Calculated properties

[PBEsol] Pt₂Si (I4/mmm, No. 139), random substitution of silicon by platinum, 6.1 per 100 lattice sites, or 18% of the Si sites (remark: even the perfect host changes shape in PBEsol, so it may not keep this structure; a cell changed shape, which a film might not allow): r.m.s. atomic displacement √⟨u²⟩ relative to the lattice sites = 0.20 Å, largest principal strain against the perfect crystal at equal volume (in any cell, uncertain by up to 2 points) = 4.8 %
[PBEsol] Ir (Fm3̄m, No. 225), hydrogen atoms inserted at random interstitial positions, 2.9 per 100 lattice sites: r.m.s. atomic displacement √⟨u²⟩ relative to the lattice sites = 0.02 Å, largest principal strain against the perfect crystal at equal volume (in any cell, uncertain by up to 2 points) = 0.1 %, mean number of iridium neighbours around an interstitial = 6
[PBEsol] W₂N (I4₁/amd, No. 141), random substitution of nitrogen by oxygen, 6.2 per 100 lattice sites, or 19% of the N sites: r.m.s. atomic displacement √⟨u²⟩ relative to the lattice sites = 0.09 Å, largest principal strain against the perfect crystal at equal volume (in any cell, uncertain by up to 2 points) = 1.3 %
[PBEsol] Al₃Zr (I4/mmm, No. 139), antisite mixing between the sublattices, D023 structure, long-range order parameter 0.74, where 1 is ordered and 0 random: r.m.s. atomic displacement √⟨u²⟩ relative to the lattice sites = 0.13 Å, largest principal strain against the perfect crystal at equal volume (in any cell, uncertain by up to 2 points) = 1.5 %
[PBEsol] Al (Fm3̄m, No. 225), oxygen atoms inserted at random interstitial positions, 2.9 per 100 lattice sites: r.m.s. atomic displacement √⟨u²⟩ relative to the lattice sites = 0.06 Å, largest principal strain against the perfect crystal at equal volume (in any cell, uncertain by up to 2 points) = 0.5 %, mean number of aluminum neighbours around an interstitial = 4
[PBEsol] NiSi (Pnma), randomly placed interstitial N atoms, 12.0 per 100 lattice sites (remark: a cell changed shape, which a film might not allow): r.m.s. atomic displacement √⟨u²⟩ relative to the lattice sites = 0.22 Å, largest principal strain against the perfect crystal at equal volume (in any cell, uncertain by up to 2 points) = 8.9 %, mean number of silicon neighbours around an interstitial = 2, mean number of nickel neighbours around an interstitial = 3
[PBEsol] TiSi (Pnma), randomly placed Ti vacancies, 3.1 per 100 lattice sites, or 6% of the Ti sites: r.m.s. atomic displacement √⟨u²⟩ relative to the lattice sites = 0.06 Å, largest principal strain against the perfect crystal at equal volume (in any cell, uncertain by up to 2 points) = 0.5 %
[PBEsol] HfN (Fm3̄m, No. 225), random substitution of hafnium by aluminum, 2.9 per 100 lattice sites, or 6% of the Hf sites: r.m.s. atomic displacement √⟨u²⟩ relative to the lattice sites = 0.05 Å, largest principal strain against the perfect crystal at equal volume (in any cell, uncertain by up to 2 points) = 0.2 %
[PBEsol] NiAl (Pm3̄m, No. 221), randomly located aluminum vacancy defects (V_Al), 6.1 per 100 lattice sites, or 12% of the Al sites: r.m.s. atomic displacement √⟨u²⟩ relative to the lattice sites = 0.07 Å, largest principal strain against the perfect crystal at equal volume (in any cell, uncertain by up to 2 points) = 0.5 %
[PBEsol] Ni₂Al₃ (P3̄m1, No. 164), random substitution of nickel by aluminum, 3.0 per 100 lattice sites, or 8% of the Ni sites: r.m.s. atomic displacement √⟨u²⟩ relative to the lattice sites = 0.09 Å, largest principal strain against the perfect crystal at equal volume (in any cell, uncertain by up to 2 points) = 0.3 %
[PBEsol] Ta (Im-3m), randomly placed interstitial C atoms, 12.0 per 100 lattice sites: r.m.s. atomic displacement √⟨u²⟩ relative to the lattice sites = 0.24 Å, largest principal strain against the perfect crystal at equal volume (in any cell, uncertain by up to 2 points) = 2.5 %, mean number of tantalum neighbours around an interstitial = 6
[PBEsol] ZrN (Fm3̄m, No. 225), randomly located nitrogen vacancy defects (V_N), 12.0 per 100 lattice sites, or 24% of the N sites: r.m.s. atomic displacement √⟨u²⟩ relative to the lattice sites = 0.05 Å, largest principal strain against the perfect crystal at equal volume (in any cell, uncertain by up to 2 points) = 0.2 %
[PBEsol] RhAl (Pm3̄m, No. 221), random substitution of aluminum by rhodium, 11.8 per 100 lattice sites, or 24% of the Al sites (remark: a cell changed shape, which a film might not allow): r.m.s. atomic displacement √⟨u²⟩ relative to the lattice sites = 0.16 Å, largest principal strain against the perfect crystal at equal volume (in any cell, uncertain by up to 2 points) = 3.5 %
[PBEsol] RuAl (Pm3̄m, No. 221), hydrogen atoms inserted at random interstitial positions, 6.1 per 100 lattice sites: r.m.s. atomic displacement √⟨u²⟩ relative to the lattice sites = 0.05 Å, largest principal strain against the perfect crystal at equal volume (in any cell, uncertain by up to 2 points) = 0.1 %, mean number of aluminum neighbours around an interstitial = 2, mean number of ruthenium neighbours around an interstitial = 2
[PBEsol] Mo (Im-3m), randomly placed Al atoms on Mo sites, 3.0 per 100 lattice sites: r.m.s. atomic displacement √⟨u²⟩ relative to the lattice sites = 0.02 Å, largest principal strain against the perfect crystal at equal volume (in any cell, uncertain by up to 2 points) = 0.1 %
[PBEsol] AuAl₂ (Fm3̄m, No. 225), randomly located aluminum vacancy defects (V_Al), 5.8 per 100 lattice sites, or 9% of the Al sites: r.m.s. atomic displacement √⟨u²⟩ relative to the lattice sites = 0.05 Å, largest principal strain against the perfect crystal at equal volume (in any cell, uncertain by up to 2 points) = 0.8 %
[PBEsol] Ni₅Al₃ (Cmmm, No. 65), antisite mixing between the sublattices, long-range order parameter 0.76, where 1 is ordered and 0 random (remark: a cell changed shape, which a film might not allow): r.m.s. atomic displacement √⟨u²⟩ relative to the lattice sites = 0.14 Å, largest principal strain against the perfect crystal at equal volume (in any cell, uncertain by up to 2 points) = 3.9 %
[PBEsol] CoSi (P2₁3, No. 198), random substitution of silicon by boron, 3.1 per 100 lattice sites, or 6% of the Si sites: r.m.s. atomic displacement √⟨u²⟩ relative to the lattice sites = 0.05 Å, largest principal strain against the perfect crystal at equal volume (in any cell, uncertain by up to 2 points) = 0.3 %
[PBEsol] CoSi2 (Fm-3m), randomly placed Co vacancies, 5.8 per 100 lattice sites, or 17% of the Co sites: r.m.s. atomic displacement √⟨u²⟩ relative to the lattice sites = 0.08 Å, largest principal strain against the perfect crystal at equal volume (in any cell, uncertain by up to 2 points) = 0.3 %
[PBEsol] Pd₂Si (P6̄2m, No. 189), oxygen atoms inserted at random interstitial positions, 12.2 per 100 lattice sites (remark: from only two cells; part may come from the host's own distortion; the lattice partly rebuilt itself on relaxing; a cell changed shape, which a film might not allow): r.m.s. atomic displacement √⟨u²⟩ relative to the lattice sites = 0.43 Å, largest principal strain against the perfect crystal at equal volume (in any cell, uncertain by up to 2 points) = 8.3 %, mean number of silicon neighbours around an interstitial = 1.7, mean number of palladium neighbours around an interstitial = 1.1
[PBEsol] TiSi₂ (Cmcm, No. 63), antisite mixing between the sublattices, long-range order parameter 0.50, where 1 is ordered and 0 random (remark: the lattice partly rebuilt itself on relaxing; a cell changed shape, which a film might not allow): r.m.s. atomic displacement √⟨u²⟩ relative to the lattice sites = 0.53 Å, largest principal strain against the perfect crystal at equal volume (in any cell, uncertain by up to 2 points) = 10.6 %
[PBEsol] HfAl (Cmcm, No. 63), random substitution of hafnium by aluminum, 6.2 per 100 lattice sites, or 12% of the Hf sites: r.m.s. atomic displacement √⟨u²⟩ relative to the lattice sites = 0.13 Å, largest principal strain against the perfect crystal at equal volume (in any cell, uncertain by up to 2 points) = 2.3 %
[PBEsol] TaC (Fm-3m), randomly placed Ti atoms on Ta sites, 12.0 per 100 lattice sites, or 24% of the Ta sites: r.m.s. atomic displacement √⟨u²⟩ relative to the lattice sites = 0.02 Å, largest principal strain against the perfect crystal at equal volume (in any cell, uncertain by up to 2 points) = 0.1 %
[PBEsol] Pd₂Al₃ (P3̄m1, No. 164), random substitution of palladium by aluminum, 6.0 per 100 lattice sites, or 15% of the Pd sites: r.m.s. atomic displacement √⟨u²⟩ relative to the lattice sites = 0.13 Å, largest principal strain against the perfect crystal at equal volume (in any cell, uncertain by up to 2 points) = 0.6 %
[PBEsol] Al₃Hf (I4/mmm, No. 139), antisite mixing between the sublattices, D022 structure, long-range order parameter 0.75, where 1 is ordered and 0 random: r.m.s. atomic displacement √⟨u²⟩ relative to the lattice sites = 0.10 Å, largest principal strain against the perfect crystal at equal volume (in any cell, uncertain by up to 2 points) = 2.8 %
[PBEsol] RhSi (Pnma, No. 62), antisite mixing between the sublattices, long-range order parameter 0.76, where 1 is ordered and 0 random (remark: the lattice partly rebuilt itself on relaxing; a cell changed shape, which a film might not allow): r.m.s. atomic displacement √⟨u²⟩ relative to the lattice sites = 0.58 Å, largest principal strain against the perfect crystal at equal volume (in any cell, uncertain by up to 2 points) = 7.2 %
[PBEsol] Re₂Al (I4/mmm, No. 139), randomly located aluminum vacancy defects (V_Al), 6.2 per 100 lattice sites, or 19% of the Al sites (remark: a cell changed shape, which a film might not allow): r.m.s. atomic displacement √⟨u²⟩ relative to the lattice sites = 0.08 Å, largest principal strain against the perfect crystal at equal volume (in any cell, uncertain by up to 2 points) = 3.5 %
[PBEsol] Cu (Fm3̄m, No. 225), random substitution of copper by phosphorus, 5.8 per 100 lattice sites: r.m.s. atomic displacement √⟨u²⟩ relative to the lattice sites = 0.05 Å, largest principal strain against the perfect crystal at equal volume (in any cell, uncertain by up to 2 points) = 0.3 %
[PBEsol] TaSi₂ (P6₂22, No. 180), oxygen atoms inserted at random interstitial positions, 5.8 per 100 lattice sites (remark: the interstitials may not be on their most stable site): r.m.s. atomic displacement √⟨u²⟩ relative to the lattice sites = 0.15 Å, largest principal strain against the perfect crystal at equal volume (in any cell, uncertain by up to 2 points) = 0.4 %, mean number of silicon neighbours around an interstitial = 2.1, mean number of tantalum neighbours around an interstitial = 0.8
[PBEsol] Al2Ti (Cmmm), randomly placed Al vacancies, 6.2 per 100 lattice sites, or 9% of the Al sites: r.m.s. atomic displacement √⟨u²⟩ relative to the lattice sites = 0.06 Å, largest principal strain against the perfect crystal at equal volume (in any cell, uncertain by up to 2 points) = 0.7 %
[PBEsol] WSi₂ (I4/mmm, No. 139), random substitution of silicon by carbon, 12.2 per 100 lattice sites, or 18% of the Si sites (remark: the lattice partly rebuilt itself on relaxing; a cell changed shape, which a film might not allow; some light atoms bonded to each other): r.m.s. atomic displacement √⟨u²⟩ relative to the lattice sites = 0.41 Å, largest principal strain against the perfect crystal at equal volume (in any cell, uncertain by up to 2 points) = 3.8 %
[PBEsol] Al₃Sc (Pm3̄m, No. 221), randomly located aluminum vacancy defects (V_Al), 2.9 per 100 lattice sites, or 4% of the Al sites: r.m.s. atomic displacement √⟨u²⟩ relative to the lattice sites = 0.03 Å, largest principal strain against the perfect crystal at equal volume (in any cell, uncertain by up to 2 points) = 0.3 %